Calculated properties

formula; symmetry; system; theory; remark; result; measured
Co2Mn2SiGe; P-6m2; -; DFT-LDA; doubtful: it includes the strain energy of another functional's geometry; heat of formation -0.30 eV per atom; -
Sn2Se3; R-3m; neutral Se vacancy (3-fold site), 35-atom cell, Sn-rich; GAM; doubtful: it includes the strain energy of another functional's geometry; formation enthalpy -0.11 eV; -
RhNiKCl6; P312; neutral Ni-on-Cl antisite (NiCl), 27-atom supercell, elemental reference states; WC; doubtful: it includes the strain energy of another functional's geometry; formation enthalpy 4.21 eV; -
Nb3B4; Immm; (100) surface, 6.3 Å film; GGA-PBEsol; -; vacuum work function 4.20 eV; Nb3B4 (Immm): work function 3.89 eV (298 K)
SnGe5Si2; I-4; Pb-for-Sn substitution (PbSn), substitution level 1/5; optB86b-vdW; doubtful: it includes the strain energy of another functional's geometry; substitution energy E_sub 0.71 eV; -
chalcopyrite zinc tin diphosphide; I-42d; Re-for-Zn substitution (ReZn), substitution level 1/8; GAM; doubtful; "cell spin magnetic moment 0.251 μB; highest spin magnetic moment among all atomic sites 0.088 μB"; -
Pt4La3Ge4; Immm; neutral native Ge interstitial (Ge_{i}), 33-site supercell; r2SCAN meta-GGA; -; maximum change in position of a host atom 1.173 Å; -
Cr3N(11-20); P6_322; 4.6 Å thick; HSE12s; -; density of states within about 0.2 eV of the Fermi energy 0.362 states/eV per atom; -
MoW3S8; Pm; ultrathin sheet, layer number N = 1; r²SCAN+D3(BJ); -; "mean nearest-neighbour distance 2.404 Å; vertical distance between the top and bottom atoms 3.123 Å; unit-cell edge length a 3.172 Å; b-axis lattice constant 10.99 Å"; -
Y5Si3; P6_3/mcm; Bi-for-Si substitution (BiSi), substitution level 1/12; r2SCAN meta-GGA; -; density of states within about 0.4 eV of the Fermi energy 0.574 states/eV per atom; -
Ca2AlGeAs; P21/m; (010) surface, 16.9 Å film; r2SCAN meta-GGA; -; surface formation energy 0.88 J/m²; -
Pd4SrSi2; P4_2/mnm; neutral native Sr interstitial (Sr_{i}), 28-atom supercell, elemental reference states; r2SCAN meta-GGA; doubtful: the cell, or its vacuum, may be too small for this result; formation enthalpy 3.26 eV; -
AlFeMnNb; F-43m; -; GGA-PBEsol; -; heat of formation -0.32 eV per atom; -
Cd2Hg3S3Se2; Imm2; As substituting for Se (site 2 of 2), 1 in 6; r2SCAN meta-GGA; -; "unit-cell edge length a 4.224 Å; b-axis lattice constant 4.236 Å; unit-cell parameter c 30.24 Å; mean distance between the dopant and its 4 nearest neighbours 2.573 Å; relative change in mean atomic volume -0.253 %"; -
CdHg6SeTeS5; Cm; -; GGA-PBEsol; -; "polycrystalline shear wave velocity 1.427 km s⁻¹; θD from the mean sound velocity 159.9 K"; -
Ta5B2P; Fmmm; Sn substituting for Ta (4-fold site), 1 in 20; r2SCAN meta-GGA; -; density of states within about 0.4 eV of the Fermi energy 0.304 states/eV per atom; -